Calculated properties

| crystal | space group | case | method | remark | result | lab value |
|---|---|---|---|---|---|---|
| SnScY | P4/nmm, No. 129 | - | hybrid DFT (HSE06) | - | average volume per atom 26.4 Å3/atom | - |
| Pb2RbCsSTe2 | Cm, No. 8 | +1.8% shear deformation between [001] and [010] | DFT (PBEsol) | - | lowest ω_opt(Γ) (< 0 if imaginary) 17.33 cm-1 | - |
| alpha-cristobalite silicon dioxide | P4_12_12, No. 92 | biaxially strained by -0.5% in the (001) plane | hybrid DFT (HSE06) | - | cell parameter a 5.051 angstrom; c lattice constant 7.081 angstrom; ρ 2.209 g/cc; mean distance to the closest neighbouring atom 1.609 angstrom; smallest first-neighbour distance of oxygen 1.609 angstrom; d_max from O to its first coordination shell 1.609 angstrom | unstrained SiO2 (cristobalite, tetragonal, P41212): density = 2.3 g/cm³; unstrained SiO2 (α cristobalite, P41212): a = 4.97, c = 6.92 Å |
| RbLiCdF6 | P312 | - | HISS | doubtful: a missing or small moment may come from starting with too little spin, or none | lowest ω_opt(Γ) (< 0 if imaginary) -918.4 cm-1 | - |
| CsNa2SbSe2S2 | Fmm2 | - | DFT-LDA | - | mean high-frequency relative permittivity 4.373; static refractive index n(0) averaged over directions 2.091 | - |
| TaSiC2 | P6_3mc, No. 186 | - | DFT (PBEsol) | - | ρ(300 K) 30.8 uOhm cm | - |
| Al3GaInN5 | Imm2, No. 44 | - | DFT (PBEsol) | - | G_VRH 95.80 GPa; VRH-averaged elastic modulus E 244.8 GPa; ν (Hill average) 0.278; empirical Vickers hardness estimate 14.46 GPa; polycrystalline P-wave velocity 8.032 km s⁻¹ | - |
| Nb3TaB2C2 | Cm, No. 8 | - | PET-OMat-S (machine-learned potential) | - | enthalpy of formation -0.31 eV atom⁻¹ | - |
| Ba2Se3 | I4_1md, No. 109 | - | DFT (r2SCAN) | without LO-TO splitting | top zone-centre optical mode 264 cm-1 | - |
| GaInCaTe2S2 | P1, No. 1 | - | TASK | - | computed band gap 3.11 eV | - |
| Al2CuIrRu2 | F222, No. 22 | - | vdW-DF-cx | - | average volume per atom 14.3 Å3/atom | - |
| AlGaZnS2O2 | C2, No. 5 | biaxially strained by -2% in the (001) plane | hybrid DFT (HSE06) | - | average volume per atom 16.2 Å3/atom | - |
| Zn4SSe2Te | Pmm2, No. 25 | +2.4% shear deformation between [100] and [010] | PET-MAD-S 1.6 (machine-learned potential) | without LO-TO splitting | top zone-centre optical mode 290 cm-1 | - |
| ZnSr2O3 | Immm, No. 71 | - | MACE-MPA-0 (machine-learned potential) | - | average volume per atom 15.3 Å3/atom | - |
| Pt2CdGa | P4/mmm | - | DFT (r2SCAN) | without LO-TO splitting | top zone-centre optical mode 213 cm-1 | - |
| MoZnN2 | P6_3mc, No. 186 | biaxially strained by +2% in the (10-10) plane | hybrid DFT (HSE06) | - | strain energy 15.38 meV per atom; ⟨σ∥⟩ (tension positive) 11.43 GPa | - |